Simulation summary

Sr$_6$Te$_3$S$_2$Se (space group C2)
functional: r2SCAN
remark: doubtful
electron effective mass: 0.39 m_e

NaZnHgGaO4 (space group I-4)
functional: LDA
electron effective mass: 0.16 m_e

InAlBP3 (space group Imm2)
functional: PBEsol
electron effective mass: 0.34 m_e

Cd$_2$SnSiP$_4$ (space group I-4)
functional: PBEsol
electron effective mass: 0.11 m_e

ordered MgS$_{0.2}$Se$_{0.8}$ (space group Immm)
functional: r²SCAN+D3(BJ)
remark: doubtful
electron effective mass: 0.31 m_e

Th$_3$ZrN$_4$I$_4$ (space group I4mm)
functional: rev-vdW-DF2
electron effective mass: 1.09 m_e

ordered Hf$_{0.25}$Zr$_{0.75}$Cl$_2$ (space group Cm)
functional: optB88-vdW
remark: doubtful
electron effective mass: 0.69 m_e

WSSe (space group Pm), sheet, 1-layer slab
functional: rVV10
electron effective mass: 0.39 m_e

B5P2AsSb2 (space group C2)
functional: SG4
remark: doubtful
electron effective mass: 0.29 m_e

Rb$_2$CaZn$_2$Se$_2$S$_2$ (space group Cm)
functional: LDA
electron effective mass: 0.22 m_e

W2Mo3S4Se6 (space group Cm)
functional: HSE06+D3(BJ)
remark: doubtful
electron effective mass: 0.66 m_e

ThOHCl (space group R-3m)
functional: TM
electron effective mass: 3.70 m_e

Y3SbO6 (space group R-3)
functional: TM
electron effective mass: 2.31 m_e

SrCaI4 (space group P2/m), sheet, 2 layers
functional: HSE06+D3
remark: doubtful
electron effective mass: 0.52 m_e

ScInAl$_2$N$_4$ (space group C2/m)
functional: r²SCAN+rVV10
electron effective mass: 0.60 m_e

InSiTe$_3$ (space group P-31m)
functional: r²SCAN+D4
electron effective mass: 0.29 m_e

Cu$_2$ZrF$_8$ (space group I422)
functional: PBEsol
electron effective mass: 2.21 m_e

Zr$_6$N$_6$TeS$_2$ (space group P-31m)
functional: PBEsol
remark: doubtful: the gap is so narrow that the bands may be inverted
electron effective mass: 0.41 m_e

neptunyl fluoride (space group R-3m), sheet, 1-layer slab
functional: HSE06+D3(BJ)
remark: doubtful
electron effective mass: 6.37 m_e

BaSrBi$_2$O$_5$ (space group Pnma)
functional: r2SCAN
electron effective mass: 0.59 m_e

ordered Si$_{0.75}$Ge$_{0.25}$S (space group C2)
functional: EV93
electron effective mass: 0.30 m_e

Cs$_2$Rb$_2$OAt$_2$ (space group I4/mmm)
functional: r²SCAN+D4
electron effective mass: 0.31 m_e

InAlSe3 (space group R3m)
functional: HSEsol
electron effective mass: 0.14 m_e

BaIn$_2$O$_4$ (space group Fd-3m)
functional: PBEsol+D3
electron effective mass: 0.28 m_e

Li2TlAsSe2S2 (space group Fmm2, No. 42)
functional: HSE06
electron effective mass: 0.90 m_e

InSiS$_3$ (space group C2/m)
functional: mTASK
electron effective mass: 1.17 m_e

Cd5HgS3Se3 (space group Cm)
functional: optPBE-vdW
electron effective mass: 0.06 m_e

Fr$_5$HF$_4$ (space group I4/m)
functional: TASK
electron effective mass: 0.59 m_e

CsKNa2TeSe (space group Pm)
functional: r2SCAN
electron effective mass: 0.27 m_e

BeZnGe$_2$As$_4$ (space group I-4)
functional: r²SCAN+D3(BJ)-ATM
electron effective mass: 0.21 m_e

MgZn$_4$Se$_4$Te (space group Cm)
functional: r2SCAN
electron effective mass: 0.14 m_e

Li$_8$Be$_4$SnGe$_3$ (space group P-43m)
functional: r2SCAN
electron effective mass: 0.30 m_e